With r2SCAN+U, we obtain for BaLa4Cu4FeO13 in #83 a lowest frequency by r2SCAN+U among the optical phonons at the zone's centre and the waves that double the cell of -482 cm⁻¹.